First-principles data

crystal, space group, theory, result
Pt-Cd-Sn compound Pt₆CdSn, "P4/mmm, tetragonal", r2SCAN, width of hyperbolic range 0.00 eV; mean interband ε2 from 800 to 2500 nm 34
AuCrTe2, R-3m, r²SCAN+rVV10, field gradient Vzz (Cr) 1.55 ×10²¹ V/m²; field gradient's asymmetry (Cr) 0.00; quadrupole coupling size (Cr) 5.61 MHz; highest NQR line (Cr) 2.80 MHz; field gradient Vzz (Te) 16.5 ×10²¹ V/m²; field gradient's asymmetry (Te) 0.00
Nb3Fe, Pm-3n, r2SCAN, states at the Fermi level 0.77 per eV per atom
Mg4PtAg, C2/m, r2SCAN, states at Fermi level with spin-orbit coupling 0.28 per eV per atom
SnV3O9, Cc, r²SCAN+U, electron density of states mass 1.1 m_e; effective density of conduction states at 300 K 2.7e+19 per cm³; distance to the next conduction band of its spin 0.22 eV; distance to the conduction bottom of the other spin 0.30 eV; hole mass 4.5 m_e; hole density of states mass 4.7 m_e
sodium lead neptunium selenide (Na₃Pb₂NpSe₆), "C2/m, monoclinic", r²SCAN+rVV10, "sizes of spin moments (with spin-orbit coupling, Np) 2.80 μB; net spin moment (with spin-orbit coupling) 2.58 μB per formula unit"
copper indium uranium selenide (CuInUSe₃), "Cmcm, orthorhombic", r²SCAN+rVV10, quadrupole coupling size (In) 25.5 MHz; highest NQR line (In) 4.17 MHz
Ta-Ir compound Ta₇Ir, "Pm3̄, cubic", r2SCAN, interband ε2 (0.5 eV) 96; interband ε2 (0.75 eV) 65; interband ε2 (1 eV) 45; interband ε2 (1.25 eV) 37; interband ε2 (1.5 eV) 33; interband ε2 (2 eV) 30
potassium cerium chloride (KCeCl₅), "C2/c, monoclinic", HSE06, calculated least direct gap 2.90 eV; calculated band gap with spin-orbit coupling 2.74 eV; calculated least direct gap with spin-orbit coupling 2.74 eV
Sr-In-Sn compound Sr₅In₅Sn, "P6̄m2, hexagonal", r2SCAN, plasma frequency 2.28 eV; rms Fermi velocity 3.79 ×10⁵ m/s; resistivity times mean free path 38.9 ×10⁻¹⁶ Ω m²; lowest plasma frequency 1.98 eV; highest plasma frequency 2.42 eV; resistivity times mean free path along best axis 35.0 ×10⁻¹⁶ Ω m²
Ba₄Te₂SeS, "P2/m, monoclinic", r²SCAN+rVV10 shifted to the HSE06 gap, calculated onset above band gap 0.34 eV; onset of direct absorption at 10 per μm 2.97 eV; direct absorption at 589 nm 0.00 per μm; efficiency of an ideal solar cell 0.5 μm thick by direct absorption 7.9 %
lanthanum cobalt fluoride (LaCoF₅), "C2/c, monoclinic", r²SCAN+U, elastic constant (C44) 25.5 GPa; elastic constant (C55) 51.6 GPa; elastic constant (C66) 12.6 GPa; elastic constant (C15) 54.4 GPa; elastic constant (C25) -21.5 GPa; elastic constant (C35) -18.8 GPa